Calculated properties

crystal & space group & method & computed Eg [eV] \\
\hline
ordered MgTe0.5Se0.5 & P4/mmm, no. 123 & HSE & 1.4 \\
VHgCl2 & P-3m1, no. 164 & HSE & 2.0 \\